Nb2WMoS8 (Pmm2) was studied in GFN1-xTB (tight binding), where its mean density of states in a window of roughly ±0.4 eV centred on E$_{F}$ equals 0.644 states/eV per atom.